We ran RPBE on the (1 1 1) surface of Rh (metallic rhodium) and found that its H adsorption energy (RPBE) is -0.43 eV.